First-principles data

H interstitial near the amorphous Al2O3/amorphous InGaZn4O7 interface, host a-Al2O3, depth from interface 2: 1.5 Å, bonded neighbors: 1 O at q = +1, 2 Al at q = -1
functional: r2SCAN
remark: one site in one model; a metastable level in HSE06; the same calculation in HSE06 missed its lab check
thermodynamic charge-state transition energy (0/-1) measured from the valence band top of amorphous InGaZn4O7: 0.67 eV

O vacancy near the amorphous HfO2/amorphous InGaZn4O7 interface, depth in a-HfO2 = 0.2 Å, relative to interface 1
functional: HSE06
remark: one site in one model; one charge is only metastable; the defect moves or rebonds away from this site; includes a wider rearrangement of the stack; a lower structure may be missing; this method missed its lab check
thermodynamic charge-state transition energy (+2/+1) measured from the valence band top of amorphous InGaZn4O7: 5.34 eV